Computed values

r2SCAN+rVV10 run on film of Ta3Al2C(110) on BeS(110) (remark: this method failed a lab check: work of separation) finished: separation work = 1.21 J/m2
r²SCAN run on Ca2Bi2O7 [P3_121] finished: calculated density = 6.54 g/cm³, E_compound − E_competing phases = -24 meV per atom, cohesive energy = 4.47 eV per atom
r2SCAN+rVV10 run on TaN(10−10) (tungsten carbide type) with a Mo(110) overlayer finished: ideal work of separation (W_sep) = 3.62 J/m2, W_adh (upper limit 2 × metal surface energy) = 3.62 J/m2, equilibrium contact angle = 85.8 degrees, interface distance d_int = 1.84 Å
r2SCAN+rVV10 run on film of monoclinic Ga2O3(100) on MgO(100) finished: separation work = 2.06 J/m2, shortest interatomic distance across the interface = 2.05 Å, interface dipole potential step ΔV = 1.34 eV
derived from HSE06 and from an estimate of the branch point (r2SCAN) run on CdIn3GeN5 [P21] finished: shifted CNL position E_CNL − EC = 0.66 eV
r2SCAN+rVV10 with HSE06 band edges run on Fm-3m BaF2(111) on P-3m1 TiS2(0001) finished: hole barrier from the film into the substrate = -2.77 eV, electron barrier from the substrate into the film = 5.45 eV
HSE06 with spin–orbit coupling run on ZnS0.5Te0.5/In0.125Al0.875P on GaAs0.71P0.29(110) (remark: this method failed a lab check: barrier for electrons) finished: electron barrier from the first layer into the second layer = -0.496 eV
r2SCAN+rVV10 run on Im-3m K(111) on Fm-3m CdF2(111) (remark: this method failed a lab check: work of separation) finished: separation work = 0.951 J/m2
r2SCAN+rVV10 run on film of TiN(100) on Ta2C(10-10), fit 3 finished: separation work = 3.62 J/m2, shortest interatomic distance across the interface = 2.09 Å, Φ(film) − Φ(substrate) = -1.43 eV
r2SCAN with HSE06 band edges run on a-ZrO2 with a Pd3Al metal gate (remark: a learned potential made the glass; doubtful) finished: p-type Schottky barrier height = 3.50 eV
r2SCAN+rVV10 run on film of Ca2SiO4(100) on GeAsSe(001) finished: separation work = 0.342 J/m2, shortest interatomic distance across the interface = 2.97 Å, interface dipole potential step ΔV = -0.604 eV
HSE06 with spin–orbit coupling run on GaAsSb (Sb content 25%)/AlAs (substrate: GaAs0.6P0.4(001)) finished: electron barrier from the first layer into the second layer = -0.173 eV, hole barrier from the first layer into the second layer = 1.02 eV, computed Eg(first layer) = 0.990 eV, computed Eg(second layer) = 1.84 eV
HSE06 with spin–orbit coupling run on In0.3125Ga0.6875As/AlAs on In0.25Ga0.75As(001) finished: electron barrier from the first layer into the second layer = 0.495 eV, hole barrier from the first layer into the second layer = 0.538 eV, computed Eg(first layer) = 0.809 eV, computed Eg(second layer) = 1.84 eV
r2SCAN+rVV10 with HSE06 band edges run on monoclinic HfO2(11-1)/RuTe2(100) stack finished: hole barrier from the film into the substrate = -2.36 eV, electron barrier from the substrate into the film = 2.61 eV
r2SCAN+rVV10 run on film of CaHBr(001) on PbS(100) finished: separation work = 0.250 J/m2, shortest interatomic distance across the interface = 3.56 Å, interface dipole potential step ΔV = 0.0636 eV
r2SCAN+rVV10 run on film of MgO(100) on CaTe(100) finished: separation work = 0.407 J/m2, shortest interatomic distance across the interface = 2.43 Å, interface dipole potential step ΔV = -0.808 eV
r²SCAN run on LiHo2Pt3 [C2/m] (remark: 4f moments left out) finished: net magnetization = 0.00 Bohr magnetons per atom
r2SCAN+rVV10 run on Cmcm BaPd(010) on Pm-3m TiRe(110) finished: separation work = 1.88 J/m2, shortest interatomic distance across the interface = 2.53 Å, Φ(film) − Φ(substrate) = -2.63 eV
r²SCAN run on NbW9 [P-1], (210) facet finished: work function = 4.77 eV
r2SCAN+rVV10 run on ZrO2(100) (polar orthorhombic hafnia type) with a Pt(001) overlayer finished: interface distance d_int = 1.69 Å
HSE06 with spin–orbit coupling run on InAs/Al0.75Ga0.25As0.25Sb0.75 (substrate: InP(001)) finished: electron barrier from the first layer into the second layer = 1.11 eV, hole barrier from the first layer into the second layer = -0.188 eV, computed Eg(first layer) = 0.319 eV, computed Eg(second layer) = 1.24 eV
r²SCAN run on HoNi4Al [Cmmm] finished: volume per atom = 13.7 A^3/atom
HSE06 with spin–orbit coupling run on InGaAs (In content 93.75%)/InGaSb (In content 31.25%) (substrate: In0.875Al0.125As(001)) finished: electron barrier from the first layer into the second layer = 0.848 eV, hole barrier from the first layer into the second layer = -0.787 eV, computed Eg(first layer) = 0.322 eV, computed Eg(second layer) = 0.383 eV
r2SCAN+rVV10 run on film of HfSi(210) on c-BN(100) finished: shortest interatomic distance across the interface = 1.97 Å, interface dipole potential step ΔV = -0.361 eV